Computed values

formula & space group & functional & electronic density of states near the Fermi level (within about 0.4 eV) [states/eV per atom] \\
\hline
orthorhombic Sb2BiClI2 & Pmc21 & PBE+rVV10L & 0.213 \\